First-principles data

Formula; Space group; System; Method; Density of states within about 0.2 eV of the Fermi level [states/eV per atom]
TiIr intermetallic; Pm-3m; at 12 GPa; HSE; 0.774